Computed values

With GGA-PBEsol, we obtain for Sr2PtCu3 in R-3m (on the lattice of Sr2PtPd3) a resistivity from phonons at 300 K (in the basal plane) of 63.77 μΩ cm, a resistivity from phonons at 300 K (along c) of 37.24 μΩ cm, an electron-phonon coupling constant λ of 0.407 and an electrons' mean free path at 300 K of 5.185 nm.

Calculations on CsLiGeF6 in P312 with PBEsol+D3(BJ) yield an energy of formation of -2.8 eV/atom.

Calculations on YAgOS in R-3m with DFT-LDA yield a volume of 16 Å³/atom.

Calculations on ordered ZnS0.25Se0.5Te0.25 in I-42m with r2SCAN meta-GGA yield a volume of 23 Å³/atom.

Calculations on MgZnCdSeTe2 in C2 with r2SCAN meta-GGA yield a mean distance from Zn to its 4 nearest neighbours of 2.609 Å and a mean distance from Cd to its 4 nearest neighbours of 2.790 Å.

With r²SCAN50, we obtain for ZrSn2S4Se2 in Cm (+0.75% biaxial strain in the (010) plane) a calculated band gap of 3.3 eV.

With r2SCAN meta-GGA, we obtain for ordered Hf0.5Ti0.5SnC2 in P3m1 (-3% biaxial strain in the (11-20) plane, other dimensions held) a static permittivity of 16.

With HISS, we obtain for Hf2ZrAg in P4/mmm a density of states within about 0.2 eV of the Fermi level of 0.553 states/eV per atom and a mean Fermi velocity of 3.164 10⁵ m/s.

With HSE06 hybrid DFT, we obtain for Sr4Pt in P2/m an energy of formation of -0.4 eV/atom.

Calculations on Zn2InAl2 in I4/mmm with HSE06 hybrid DFT yield a volume of 19 Å³/atom.

With r²SCAN+D3(BJ), we obtain for RbBaBO3 in C2/m an energy of formation of -2.7 eV/atom.

Calculations on ordered In0.2Ga0.8P0.6As0.4 in R3m with GGA-PBEsol yield a transverse speed of sound in a polycrystal of 3.010 km/s and an elastic Debye temperature of 354.6 K.

Calculations on two-layer pseudowollastonite (CaSiO3) (+2% biaxial strain in the (001) plane) with evGW0@r²SCAN yield a calculated band gap of 7.5 eV.

With GGA-PBEsol, we obtain for CaMg2H6 in P4/mmm (on the lattice of SrMg2H6) (remark: without LO-TO splitting) a top optical phonon of 1544 cm-1.

With r2SCAN meta-GGA, we obtain for Ca2N2F in C2/c (+1% biaxial strain in the (001) plane) a volume of 15 Å³/atom.

With GGA-PBEsol, we obtain for K2AuBr2Cl2 in Cmmm (-0.5% biaxial strain in the (001) plane) a lowest optical phonon at the zone centre (negative if imaginary) of 48.37 cm⁻¹.

With HSE06 hybrid DFT, we obtain for Sr2ZnSi in Amm2 a bulk modulus of 33 GPa.

With HSE06 hybrid DFT, we obtain for Ba2SrGa2 in P-3m1 a calculated band gap of 0.0 eV.

With PET-OMat-S (machine-learned potential), we obtain for InGa2S2 in R3m a lowest optical phonon at the zone centre (negative if imaginary) of 48.53 cm⁻¹.

Calculations on LaCdGa2Al in I-4m2 with PET-OMat-S (machine-learned potential) yield a lowest optical phonon at the zone centre (negative if imaginary) of 47.33 cm⁻¹.

With WC, we obtain for In3N2As in Cm a density of states within about 0.4 eV of the Fermi level of 0.087 states/eV per atom.

Calculations on ZrMoNi2Ge4 in P4mm with r2SCAN meta-GGA yield a density of states within about 0.2 eV of the Fermi level of 0.487 states/eV per atom, a spin polarisation near the Fermi level of -35.42 % and a largest spin moment on one atom of 0.384 μB.

With r2SCAN meta-GGA, we obtain for Cd6SeSTe4 in C2 a calculated smallest direct gap of 0.613 eV.

Calculations on Ta2AlC in R-3m with GGA-PBEsol yield a volume of 14 Å³/atom.